First-principles data

At the BSE on r2SCAN level, Si6O9N2 (space group R-3c) (element: N) shows a redshift of the first nitrogen K-edge peak from the conduction band onset by the Bethe-Salpeter equation of -0.6 eV and a N K-edge XLD of 1.62 Mb. According to BSE on r2SCAN, ZnGaNOF6 (space group Pnma, orthorhombic) (element: N) has a redshift of the first nitrogen K-edge peak from the conduction band onset by the Bethe-Salpeter equation of 8.2 eV and a N K-edge XLD of 25.05 Mb.